Calculated properties

| crystal | system | method | remark | result |
|---|---|---|---|---|
| a-InGaO (In:Ga = 3:1) | O atom (bonded to 2 In and 1 Ga; 3.65 Å from the defect) at an O vacancy (charge 0; the missing O was bonded to 4 In; nearest metals In at 1.7 Å, In at 2.2 Å, In at 2.4 Å, In at 2.8 Å and In at 3.3 Å) | LAK on r2SCAN geometries | such values missed their lab check; a learned potential made the glass; it may ionize in a larger cell | C_Q(¹⁷O) 4.99 MHz |
| amorphous InGaZnO4 of low density (4.75 g/cm³) | O atom (bonded to 3 Ga; 3.12 Å from the defect) at an O vacancy (charge +2; the missing O was bonded to 2 Ga and 2 Zn; nearest metals Ga at 1.7 Å, Zn at 2.1 Å, Ga at 2.5 Å, Zn at 2.7 Å and Ga at 3.1 Å) | HSE06 on r2SCAN geometries | such values missed their lab check; a learned potential made the glass; includes a lasting rearrangement of the glass | C_Q(¹⁷O) 4.72 MHz |
| amorphous organosilica (SiCOH) with a quarter of its siloxane linkages replaced by Si-CH2-Si (represented by Si32C16O48H32) | reaction Si-C + H2S → Si-SH + H-C of one molecule with one Si-C bond, bare network before the molecule enters, at one typical 1.86 Å bond between the target Si center with 2 O and 2 C ligands and a leaving C connected to 2 H and 2 Si at 107, 110 and 115 degrees to that bond | r2SCAN+rVV10 | the glass is a bond-switching model | net charge on the attacked Si by Bader partitioning 3.04 e; q_Bader(leaving C) -1.40 e |
| Ta(CH3)(NH)Cl2* → Ta(NH)Cl2* + CH3* on the N-terminated ε-TaN(10-11) surface | - | rev-vdW-DF2 | this method puts whole depositions too far uphill | ΔE of reaction with adsorbates at infinite separation -0.54 eV |